DFT results

Hf2CN [R-3m, no. 166], neutral vacancy on the hafnium sublattice (VHf), 28-atom host supercell, chemical potentials taken from the elemental phases by DFT (PBEsol) => E_f 5.61 eV
TiGeSi2O8 [Immm, no. 71], neutral titanium-on-silicon antisite defect (TiSi), 36-atom host supercell, chemical potentials taken from the elemental phases by DFT (PBEsol) => E_f -0.84 eV
WNbS2Se2 [P3m1, no. 156], neutral vacancy on the selenium sublattice (VSe) (next to 3 Nb), 24-atom host supercell, chemical potentials taken from the elemental phases by PBE+D3(BJ) => E_f 2.35 eV
HfZrTiN3 [P3m1, no. 156], neutral titanium-on-hafnium antisite defect (TiHf), 24-atom host supercell, chemical potentials taken from the elemental phases by DFT (r2SCAN) (remark: doubtful) => E_f 0.05 eV
tetragonal Ba122 [I4/mmm, no. 139], neutral vacancy on the barium sublattice (VBa), 25-atom host supercell, chemical potentials taken from the elemental phases by DFT (PBEsol) (remark: doubtful: it includes the strain energy of another functional's geometry) => E_f 3.04 eV
Pt2Si3 [P6_3/mmc, no. 194], neutral platinum-on-silicon antisite defect (PtSi) (4-fold site), 30-atom cell, Si-rich growth conditions by DFT (PBE) => E_f 1.57 eV
CdZnSiO4 [I212121], neutral Si-on-Cd antisite, 28-atom cell, from the pure elements by DFT (PBEsol) => E_f 0.61 eV
Ga3AsSb2 [I-4m2, no. 119], neutral antimony-on-gallium antisite defect (SbGa) (next to 4 Sb), 30-atom host supercell, chemical potentials taken from the elemental phases by DFT (PBE) (remark: doubtful: it includes the strain energy of another functional's geometry) => E_f 2.24 eV
ScAlPAs [Pmn21], neutral As-on-Al antisite, 32-atom cell, from the pure elements by PET-OMAD-S (machine-learned potential) => E_f 1.40 eV
Ca2Mg4AsN3 [Cm], neutral Ca interstitial, 50-atom cell, from the pure elements by DFT (r2SCAN) (remark: doubtful: it includes the strain energy of another functional's geometry) => E_f 2.20 eV
germanium nitride [I-43d, no. 220], neutral vacancy on the germanium sublattice (VGe), 28-atom cell, Ge-rich growth conditions by DFT (PBE) => E_f 7.50 eV
ordered PbS0.6Se0.4 [C2/m, no. 12], neutral vacancy on the lead sublattice (VPb) (site 3 of 3), 30-atom host supercell, chemical potentials taken from the elemental phases by DFT (r2SCAN) => E_f 2.52 eV